Computed values

Ag_3 cluster on the clean α-Al2O3(0001) surface (most stable configuration found, no reaction with the surface) was studied in rev-vdW-DF2 (remark: the same calculation in r2SCAN+rVV10 missed its lab check; the flat form isn't level), where its average adatom–adatom binding energy per atom of the cluster, isolated-adatom reference (positive = attractive) equals 0.92 eV, its E_detach (one atom to an isolated adatom) equals 0.82 eV, its energy per atom above the bulk-metal reference equals 1.19 eV and its binding energy per atom relative to free atoms (positive = bound) equals 1.57 eV.
a 4-atom Ru cluster on TiN(111), with a full layer of NH in the places of the next N (lowest form found, unreacted with the surface) was studied in r2SCAN+rVV10 (remark: this method missed its lab check; rests on an intact structure that is metastable against reacting with the surface; an idealized termination), where its average adatom–adatom binding energy per atom of the cluster, isolated-adatom reference (positive = attractive) equals 0.62 eV, its E_detach (one atom to an isolated adatom) equals 1.72 eV, its energy per atom above the bulk-metal reference equals 3.12 eV, its binding energy per atom relative to free atoms (positive = bound) equals 3.55 eV and its dissociation energy into adsorbed 2-atom and 2-atom clusters equals 2.98 eV.
a 5-atom Cu cluster on monolayer WS2 (lowest form found, unreacted with the surface) was studied in DFT-PBEsol (remark: the same calculation in r2SCAN+rVV10 missed its lab check), where its average adatom–adatom binding energy per atom of the cluster, isolated-adatom reference (positive = attractive) equals 0.93 eV, its E_detach (one atom to an isolated adatom) equals 1.42 eV, its energy per atom above the bulk-metal reference equals 1.63 eV, its binding energy per atom relative to free atoms (positive = bound) equals 2.44 eV and its dissociation energy into adsorbed 3-atom and 2-atom clusters equals 1.88 eV.
Within HSE06+D3(BJ)//r2SCAN+rVV10, Mo_6 on α-cristobalite SiO2(101) with 4.9 F/nm² (most stable configuration found, no reaction with the surface) (remark: the same calculation in r2SCAN+rVV10 missed its lab check; rests on an intact structure that is metastable against reacting with the surface) is found to have an average adatom–adatom binding energy per atom of the cluster, isolated-adatom reference (positive = attractive) of 2.43 eV, a binding energy per atom relative to free atoms (positive = bound) of 2.76 eV and a dissociation energy into adsorbed 4-atom and 2-atom clusters of 4.63 eV.
Au4 cluster on Ag(111) (most stable configuration found, no reaction with the surface) was studied in RPBE (remark: the same calculation in r2SCAN+rVV10 missed its lab check; a larger cell may hold a lower, longer shape), where its average adatom–adatom binding energy per atom of the cluster, isolated-adatom reference (positive = attractive) equals 0.06 eV, its E_detach (one atom to an isolated adatom) equals 0.01 eV, its energy per atom above the bulk-metal reference equals 0.27 eV, its binding energy per atom relative to free atoms (positive = bound) equals 2.19 eV and its dissociation energy into adsorbed 2-atom and 2-atom clusters equals 0.21 eV.
Within r2SCAN+rVV10, a 3-atom Pt cluster on Mo(110) (lowest form found, unreacted with the surface) (remark: this method missed its lab check) is found to have an average adatom–adatom binding energy per atom of the cluster, isolated-adatom reference (positive = attractive) of 0.11 eV, an E_detach (one atom to an isolated adatom) of 0.25 eV, an energy per atom above the bulk-metal reference of -0.66 eV and a binding energy per atom relative to free atoms (positive = bound) of 6.77 eV.
Ir_6 cluster on the clean AlN(10-10) surface (most stable configuration found, no reaction with the surface) was studied in r2SCAN+rVV10 (remark: this method missed its lab check; a larger cell may hold a lower, longer shape; the flat form isn't level), where its average adatom–adatom binding energy per atom of the cluster, isolated-adatom reference (positive = attractive) equals 1.83 eV, its E_detach (one atom to an isolated adatom) equals 2.81 eV, its energy per atom above the bulk-metal reference equals 1.91 eV, its binding energy per atom relative to free atoms (positive = bound) equals 5.67 eV, its dissociation energy into adsorbed 4-atom and 2-atom clusters equals 2.78 eV and its dissociation energy into adsorbed 3-atom and 3-atom clusters equals 2.41 eV.
Within DFT-PBEsol, Ag_6 cluster on the clean GaN(10-10) surface (most stable configuration found, no reaction with the surface) (remark: the same calculation in r2SCAN+rVV10 missed its lab check; a larger cell may hold a lower, longer shape) is found to have an average adatom–adatom binding energy per atom of the cluster, isolated-adatom reference (positive = attractive) of 0.79 eV, an E_detach (one atom to an isolated adatom) of 0.79 eV, an energy per atom above the bulk-metal reference of 0.75 eV, a binding energy per atom relative to free atoms (positive = bound) of 2.34 eV, a dissociation energy into adsorbed 4-atom and 2-atom clusters of 0.69 eV and a dissociation energy into adsorbed 3-atom and 3-atom clusters of 0.90 eV.
Mo2 cluster on W(110) (most stable configuration found, no reaction with the surface) was studied in RPBE (remark: the same calculation in r2SCAN+rVV10 missed its lab check), where its average adatom–adatom binding energy per atom of the cluster, isolated-adatom reference (positive = attractive) equals 0.07 eV, its E_detach (one atom to an isolated adatom) equals 0.14 eV, its energy per atom above the bulk-metal reference equals 0.53 eV and its binding energy per atom relative to free atoms (positive = bound) equals 5.12 eV.
Within HSE06+D3(BJ)//r2SCAN+rVV10, a 2-atom Pd nanocluster on the CH3-capped Si(111) surface, one CH3 per top Si atom (most stable configuration found, no reaction with the surface) (remark: the same calculation in r2SCAN+rVV10 missed its lab check; may include a change of the surface itself; an atom lies within the surface; includes the cost of raising sunken adatoms to the surface; a much lower form may have been missed; rests on an intact structure that is metastable against reacting with the surface; a lower structure may have been missed; the heaped form may be barely stable, or a saddle) is found to have an average adatom–adatom binding energy per atom of the cluster, isolated-adatom reference (positive = attractive) of -1.64 eV and an E_detach (one atom to an isolated adatom) of -3.29 eV.
Ir6 cluster on Ru(0001) (most stable configuration found, no reaction with the surface) was studied in DFT-PBEsol (remark: the same calculation in r2SCAN+rVV10 missed its lab check; a larger cell may hold a lower, longer shape), where its average adatom–adatom binding energy per atom of the cluster, isolated-adatom reference (positive = attractive) equals 0.76 eV, its E_detach (one atom to an isolated adatom) equals 1.37 eV, its energy per atom above the bulk-metal reference equals 0.75 eV, its binding energy per atom relative to free atoms (positive = bound) equals 7.63 eV, its dissociation energy into adsorbed 4-atom and 2-atom clusters equals 2.05 eV and its dissociation energy into adsorbed 3-atom and 3-atom clusters equals 2.13 eV.
Within DFT-PBEsol, a 4-atom Ir cluster on bare monoclinic HfO2(-111) (lowest form found, unreacted with the surface) (remark: the same calculation in r2SCAN+rVV10 missed its lab check; rests on an intact structure that is metastable against reacting with the surface) is found to have an average adatom–adatom binding energy per atom of the cluster, isolated-adatom reference (positive = attractive) of 2.15 eV, an E_detach (one atom to an isolated adatom) of 2.91 eV and a dissociation energy into adsorbed 2-atom and 2-atom clusters of 3.28 eV.
Within r2SCAN+rVV10, a 5-atom Mo cluster on bare β-Si3N4(0001) (lowest form found, unreacted with the surface) (remark: this method missed its lab check; the surface is metastable, as it has a lower form; the flat form isn't level) is found to have an average adatom–adatom binding energy per atom of the cluster, isolated-adatom reference (positive = attractive) of -0.18 eV, an energy per atom above the bulk-metal reference of 1.06 eV, a binding energy per atom relative to free atoms (positive = bound) of 4.93 eV and a dissociation energy into adsorbed 3-atom and 2-atom clusters of -1.16 eV.
Pt6 cluster on Ta(110) (most stable configuration found, no reaction with the surface) was studied in r2SCAN+rVV10 (remark: this method missed its lab check), where its average adatom–adatom binding energy per atom of the cluster, isolated-adatom reference (positive = attractive) equals -0.01 eV, its E_detach (one atom to an isolated adatom) equals 0.03 eV, its energy per atom above the bulk-metal reference equals -1.45 eV, its binding energy per atom relative to free atoms (positive = bound) equals 7.56 eV, its dissociation energy into adsorbed 4-atom and 2-atom clusters equals 0.18 eV and its dissociation energy into adsorbed 3-atom and 3-atom clusters equals 0.24 eV.
Within r2SCAN+rVV10, Ag_4 cluster on 1L-MoS2 (most stable configuration found, no reaction with the surface) (remark: this method missed its lab check) is found to have an average adatom–adatom binding energy per atom of the cluster, isolated-adatom reference (positive = attractive) of 0.86 eV, an energy per atom above the bulk-metal reference of 1.45 eV, a binding energy per atom relative to free atoms (positive = bound) of 1.72 eV and a dissociation energy into adsorbed 2-atom and 2-atom clusters of 1.39 eV.
Within r2SCAN+rVV10, a 4-atom Cu cluster on bare θ-TaN(0001), ending in Ta (lowest form found, unreacted with the surface) (remark: this method missed its lab check; the program warned about an electronic state; the slab's magnetism may be an artefact) is found to have an average adatom–adatom binding energy per atom of the cluster, isolated-adatom reference (positive = attractive) of 0.15 eV, an E_detach (one atom to an isolated adatom) of 0.26 eV, an energy per atom above the bulk-metal reference of -0.19 eV, a binding energy per atom relative to free atoms (positive = bound) of 4.33 eV and a dissociation energy into adsorbed 2-atom and 2-atom clusters of 0.43 eV.
Within RPBE, a 3-atom Al cluster on Cu(100) (lowest form found, unreacted with the surface) (remark: the same calculation in r2SCAN+rVV10 missed its lab check) is found to have an average adatom–adatom binding energy per atom of the cluster, isolated-adatom reference (positive = attractive) of 0.14 eV, an E_detach (one atom to an isolated adatom) of 0.27 eV, an energy per atom above the bulk-metal reference of -0.02 eV and a binding energy per atom relative to free atoms (positive = bound) of 3.18 eV.
Ti_2 cluster on the clean ZrN(100) surface (most stable configuration found, no reaction with the surface) was studied in DFT-PBEsol (remark: the same calculation in r2SCAN+rVV10 missed its lab check), where its average adatom–adatom binding energy per atom of the cluster, isolated-adatom reference (positive = attractive) equals 0.63 eV, its E_detach (one atom to an isolated adatom) equals 1.26 eV, its energy per atom above the bulk-metal reference equals 1.34 eV and its binding energy per atom relative to free atoms (positive = bound) equals 4.48 eV.
a 2-atom Ta cluster on monolayer WSe2 (lowest form found, unreacted with the surface) was studied in HSE06+D3(BJ)//r2SCAN+rVV10 (remark: the same calculation in r2SCAN+rVV10 missed its lab check; rests on an intact structure that is metastable against reacting with the surface; the flat form isn't level), where its average adatom–adatom binding energy per atom of the cluster, isolated-adatom reference (positive = attractive) equals 1.30 eV, its E_detach (one atom to an isolated adatom) equals 2.60 eV and its binding energy per atom relative to free atoms (positive = bound) equals 3.28 eV.
Ti_6 on tetragonal W2N (β-Mo2N type), clean (001) surface (most stable configuration found, no reaction with the surface) was studied in r2SCAN+rVV10 (remark: this method missed its lab check; a larger cell may hold a lower, longer shape; rests on an intact structure that is metastable against reacting with the surface; the slab's magnetism may be an artefact; the surface is metastable, as it has a lower form), where its average adatom–adatom binding energy per atom of the cluster, isolated-adatom reference (positive = attractive) equals 0.48 eV, its E_detach (one atom to an isolated adatom) equals 0.78 eV, its energy per atom above the bulk-metal reference equals -0.35 eV, its binding energy per atom relative to free atoms (positive = bound) equals 5.22 eV, its dissociation energy into adsorbed 4-atom and 2-atom clusters equals 0.99 eV and its dissociation energy into adsorbed 3-atom and 3-atom clusters equals 1.73 eV.
Within r2SCAN+rVV10, Sb6 cluster on Ti(0001) (most stable configuration found, no reaction with the surface) (remark: this method missed its lab check; a larger cell may hold a lower, longer shape; the slab's magnetism may be an artefact; a cluster fell apart in this method) is found to have an average adatom–adatom binding energy per atom of the cluster, isolated-adatom reference (positive = attractive) of -0.14 eV and a binding energy per atom relative to free atoms (positive = bound) of 4.40 eV.
Cu_6 cluster on the bare WC(0001) surface with W as the outermost layer (most stable configuration found, no reaction with the surface) was studied in r2SCAN+rVV10 (remark: this method missed its lab check; a larger cell may hold a lower, longer shape), where its average adatom–adatom binding energy per atom of the cluster, isolated-adatom reference (positive = attractive) equals 0.21 eV, its E_detach (one atom to an isolated adatom) equals 0.26 eV, its energy per atom above the bulk-metal reference equals 0.10 eV, its binding energy per atom relative to free atoms (positive = bound) equals 4.04 eV, its dissociation energy into adsorbed 4-atom and 2-atom clusters equals 0.60 eV and its dissociation energy into adsorbed 3-atom and 3-atom clusters equals 0.51 eV.
Within rev-vdW-DF2, a 2-atom Ru cluster on Si0.5Ge0.5(100)-(2×1), with one H on each dimer atom (lowest form found, including any reaction with the surface) (remark: the same calculation in r2SCAN+rVV10 missed its lab check; an atom lies within the surface; it reacts with the surface, and a lower structure may well be missing) is found to have an average adatom–adatom binding energy per atom of the cluster, isolated-adatom reference (positive = attractive) of 0.71 eV, an energy per atom above the bulk-metal reference of 2.06 eV and a binding energy per atom relative to free atoms (positive = bound) of 5.10 eV.
Rh_6 cluster on the clean MgO(100) surface (most stable configuration found, no reaction with the surface) was studied in r2SCAN+rVV10 (remark: this method missed its lab check), where its average adatom–adatom binding energy per atom of the cluster, isolated-adatom reference (positive = attractive) equals 2.08 eV, its E_detach (one atom to an isolated adatom) equals 2.82 eV, its energy per atom above the bulk-metal reference equals 2.19 eV, its binding energy per atom relative to free atoms (positive = bound) equals 3.60 eV, its dissociation energy into adsorbed 4-atom and 2-atom clusters equals 4.27 eV and its dissociation energy into adsorbed 3-atom and 3-atom clusters equals 4.68 eV.